Q: What does DFT-r2SCAN give for Cu2HgSbS4 (I-42m)?
A: The electronic DOS in a window of about ±0.2 eV centered on the Fermi energy is 0.397 states/eV per atom.

Q: What does DFT-r2SCAN give for Al4Ba (I4/mmm) ((001) plane strained biaxially by +0.75%)?
A: The electronic DOS in a window of about ±0.2 eV centered on the Fermi energy is 0.266 states/eV per atom, the elastic strain energy is 0.828 meV atom⁻¹ and the mean biaxial stress (tension positive) is 0.727 GPa.

Task: estimate the rev-vdW-DF2 result for Ti3S3SeTe2 (Cm) (keeping the Mo3S3SeTe2 lattice).
Answer: electronic DOS in a window of about ±0.2 eV centered on the Fermi energy 0.587 states/eV per atom

Task: estimate the DFT-PBEsol result for Pd6Ba2SiAs (R-3m).
Answer: electronic DOS in a window of about ±0.2 eV centered on the Fermi energy 0.404 states/eV per atom, Voigt–Reuss–Hill shear modulus 27.36 GPa, Young's modulus E in the Hill approximation 75.24 GPa, second-order elastic constant C11 152.3 GPa, second-order elastic constant C12 77.79 GPa and second-order elastic constant C13 76.61 GPa